Computed values

Compound  Symmetry  Case  Method  Remark  Result
Co2AlSi  -  (110)-oriented film, approximately 8 Å thick, indexed in the ordered unit cell, with In on the outermost Al sites  HSE06 hybrid DFT  doubtful  WF 4.4 eV
strontium orthogermanate (Sr2GeO4)  P21/c  strontium-site rubidium (Rb_Sr) (8-fold site), on 1 of 8 sublattice sites  DFT (PBEsol)  -  ΔE_sub 5.0 eV
Ti5Mo3N4  Pmm2  neutral titanium vacancy (V_Ti) (site 2 of 5), cell size N_atoms = 24  GAM  -  density of states within about 0.4 eV of the Fermi energy 0.642 states/eV per atom
MgHfPtPd  F-43m  -  DFT (PBEsol)  without LO-TO splitting  highest optical phonon frequency at Γ 272 cm^-1
gallium tantalate (GaTaO4)  Pbcn  -  MACE-MPA-0 (machine-learned potential)  without LO-TO splitting  highest optical phonon frequency at Γ 807 cm^-1
Au2GeSb  R-3m  neutral gold vacancy (V_Au), cell size N_atoms = 28  r2SCAN meta-GGA  -  average outward displacement of the defect's nearest neighbors 0.325 Å; maximum host-atom displacement Δr_max 0.379 Å
Sr3CaSe4  Pm-3m  -  HSEsol  doubtful: it includes the strain energy of another functional's geometry  E_mix (ref. SrSe and CaSe, both Fm-3m) 19.02 meV/atom
Ba2TiMnSe6  P-3m1  (10-10) surface, 12.0 Å film  PBEsol+DMFT  not the ground state  highest long-lived on-site d-electron moment in the paramagnetic (PM) phase 2.964 Bohr magnetons; largest instantaneous d-electron local moment 3.233 Bohr magnetons
LiZrRhSn  F-43m  (110) slab, film 4.5 angstroms in thickness  HSE06 hybrid DFT  -  calculated direct band gap 0.696 eV
BaY2S3  P-3m1  sulfur-site bromine (Br_S) (next to 3 Ba and 3 Y), x_Br = 16.7%  optB88-vdW  -  density of states within about 0.4 eV of the Fermi energy 0.447 states/eV per atom
CaPbSn2Te3S  C2/m  -  MACE-MPA-0 (machine-learned potential)  -  Debye temperature (elastic) 200.7 K
La2PdAl6  P-3m1  (10-10) slab, film 21.0 angstroms in thickness  r2SCAN meta-GGA  -  γ_surf 1.0 J/m2
MgZn6Te7  R3m  neutral zinc vacancy (V_Zn) (site 2 of 6), 42-atom supercell, referenced to the pure elements  AM05  doubtful: it includes the strain energy of another functional's geometry  E_form 2.3 eV
SrTiPd6  P4/mmm  neutral palladium vacancy (V_Pd) (next to 8 Pd and 4 Sr), cell size N_atoms = 32  r2SCAN meta-GGA  -  average outward displacement of the defect's nearest neighbors -0.017 Å; maximum host-atom displacement Δr_max 0.127 Å
Mg2Pd3Cu3  Pmmm  copper-site zinc (Zn_Cu) (next to 4 Cu, 4 Mg and 4 Pd), on 1 of 12 sublattice sites  r2SCAN meta-GGA  -  density of states within about 0.4 eV of the Fermi energy 0.228 states/eV per atom
Au2In2Bi  Cmc21  -  r2SCAN+SOC  -  calculated electronic band gap 0.0 eV
PdMoP2  P63/mmc  neutral palladium on the molybdenum site (Pd_Mo), 32-atom supercell, referenced to the pure elements  PET-OMat-S (machine-learned potential)  -  E_form 1.7 eV
Ba2BiTaO6  R-3  neutral tantalum on the barium site (Ta_Ba), cell size N_atoms = 40  r2SCAN meta-GGA  -  total magnetization of the cell 1 Bohr magnetons; largest on-site spin moment 0.083 Bohr magnetons
Cs3NaTe4  Immm  (100) slab, film 8.6 angstroms in thickness  r2SCAN meta-GGA  -  WF 3.0 eV
TiCoGe  -  (10-10) film, about 10 Å thick (on the ordered crystal's own axes), with Mo for the outermost Co  HSE06 hybrid DFT  -  calculated electronic band gap 0.0 eV
Ca3InGa  -  (001)-oriented film, thickness ≈ 8 Å, indexed as {110} in the underlying tetragonal cell, Ba substituted for the outermost Ca  r2SCAN meta-GGA  -  density of states within about 0.2 eV of the Fermi energy 0.732 states/eV per atom
Cr2SbTe6  P-31m  -  r2SCAN meta-GGA  not the ground state  elastic constant C13 24.18 GPa; elastic constant C33 33.27 GPa; elastic constant C44 6.61 GPa; largest on-site spin moment 3.109 Bohr magnetons; Poisson's ratio (Hill) 0.341; aggregate compressional wave velocity V_P 2.802 km s⁻¹
6R-TaS2  R3m  Pd substituting for Ta (site 1 of 2), 1 in 8  rVV10  -  density of states within about 0.4 eV of the Fermi energy 0.571 states/eV per atom
Ti8Ta4Co3Ni  I4/mmm  -  r2SCAN meta-GGA  -  D_calc 9.126 g/cm^3; mean NN distance 2.646 Å; cell parameter a 6.002 Å; cell length c 13.56 Å; average distance from Ni to its 8 nearest neighbors 2.594 Å; average distance from Co to its 8 nearest neighbors 2.580 Å
ScZn2  P63/mmc  (10-10) slab, film 9.0 angstroms in thickness  optPBE-vdW  doubtful: it includes the strain energy of another functional's geometry  γ_surf 1.3 J/m2
beta-lead(IV) oxide  P42/mnm  lead-site aluminum (Al_Pb), on 1 of 8 sublattice sites  MS2  doubtful: it includes the strain energy of another functional's geometry  ΔE_sub -3.2 eV
Hf4C2SiGe  P-6m2  -  MACE-MPA-0 (machine-learned potential)  -  mean atomic volume 16 Å^3/atom
MnPtCu2  P4/mmm  neutral platinum vacancy (V_Pt), 32-atom supercell, referenced to the pure elements  r2SCAN meta-GGA  -  E_form 2.6 eV
Rb2VCl3F  Immm  (100) slab, film 4.2 angstroms in thickness  r2SCAN+D3(BJ)-ATM  not the ground state  net magnetization 0.4 μ_B/atom
HfTa3Nb2N6  P3m1  neutral native nitrogen interstitial (N_i), cell size N_atoms = 48  HISS  -  density of states within about 0.4 eV of the Fermi energy 0.156 states/eV per atom
Mn2FeGe  F-43m  (110) slab, film 4.0 angstroms in thickness  DFT (PBEsol)  -  WF 4.3 eV
Zr2TiS4Se2  Cm  two-dimensional crystal, 2 layers thick  r2SCAN+D3(BJ)  doubtful  m_h* (harmonic average over directions) 0.216 m_e